Simulation summary

r²SCAN predicts that Pt substituting for Pd in L12 TiPd3 in Pm-3m (4.17% Pt) has a lattice constant a of 3.894 Å, a mean distance from the doped site to its 12 nearest neighbours of 2.754 Å and a change in volume per atom of 0.096 %.
r²SCAN gives Sn-site Al (Al$_{\mathrm{Sn}}$) in WSnO$_{5}$ in C2, monoclinic (1 in 4) a lattice constant a of 12.68 Å, a lattice constant b of 4.803 Å, a lattice constant c of 5.490 Å, a mean distance from the doped site to its 6 nearest neighbours of 1.936 Å and a change in volume per atom of -2.603 %.
PBEsol predicts that Zn$_{5}$CdSeTe$_{5}$ in Cm, monoclinic has a lattice constant a of 15.97 Å, a lattice constant b of 4.280 Å and a lattice constant c of 10.20 Å.
r²SCAN predicts that Ba3Rh2BiO9 in P-3m1 has a lattice constant a of 5.854 Å and a lattice constant c of 7.207 Å.
r²SCAN predicts that Ag-site Ni (Ni$_{\mathrm{Ag}}$) in Zn$_{7}$Ag$_{2}$ in P$\bar{3}$1m, trigonal (1 in 6) has a lattice constant a of 4.797 Å, a lattice constant c of 6.561 Å, a mean distance from the doped site to its 12 nearest neighbours of 2.680 Å and a change in volume per atom of -2.172 %.
r²SCAN predicts that Mg$_{5}$Sr in P6/mmm, hexagonal has a lattice constant a of 6.191 Å and a lattice constant c of 5.036 Å.
r2SCAN+D3(BJ) gives Ta$_{2}$PtS$_{4}$Se$_{2}$ in C2/m, monoclinic a lattice constant a of 12.18 Å, a lattice constant b of 3.305 Å, a lattice constant c of 9.962 Å, a density of 7.698 g/cm³, a mean distance to the nearest neighbour of 2.423 Å and a β of the conventional cell of 114.9 °.
r²SCAN predicts that Si substituting for Al (site 2 of 2) in Ag3CuAl2 in P3m1 (1 in 8) has a lattice constant a of 2.850 Å, a lattice constant c of 13.52 Å, a mean distance from the doped site to its 12 nearest neighbours of 2.833 Å and a change in volume per atom of -0.211 %.
r²SCAN gives Al$_{2}$GaSc$_{2}$N$_{5}$ in R3m, rhombohedral a lattice constant a of 3.029 Å and a lattice constant c of 36.77 Å.
r2SCAN+D3(BJ) gives ordered Hf$_{0.8}$Ti$_{0.2}$Se$_{2}$ in P$\bar{3}$m1, trigonal a lattice constant a of 3.716 Å and a lattice constant c of 30.82 Å.
PBEsol predicts that S-site P (P$_{\mathrm{S}}$) in germanium monosulfide in R3m, rhombohedral (1 in 16) has a lattice constant a of 3.723 Å, a lattice constant c of 9.502 Å, a mean distance from the doped site to its 6 nearest neighbours of 2.597 Å and a change in volume per atom of -1.070 %.
r²SCAN gives CoHfSi in P4/nmm, tetragonal a lattice constant a of 3.705 Å and a lattice constant c of 6.320 Å.
r²SCAN gives Y$_{6}$PAs$_{5}$ in C2/m, monoclinic a lattice constant a of 7.104 Å, a lattice constant b of 12.31 Å and a lattice constant c of 7.103 Å.
r²SCAN gives Mn substituting for Cr in VCr2AlB4 in Pmmm (1 in 8) a lattice constant a of 2.935 Å, a lattice constant b of 2.935 Å, a lattice constant c of 8.055 Å, a mean distance from the doped site to its 6 nearest neighbours of 2.149 Å and a change in volume per atom of -0.407 %.
rVV10 predicts that NiFeTe in P$\bar{3}$m1, trigonal has a lattice constant a of 4.059 Å, a lattice constant c of 7.746 Å, a density of 7.275 g/cm³, a mean distance to the nearest neighbour of 2.513 Å and a mean spacing of the layers of 7.746 Å.
r²SCAN predicts that cubic barium disilicide has a lattice constant a of 6.736 Å. As measured, it has a = 6.715 Å (cubic SrSi2 type, metastable phase).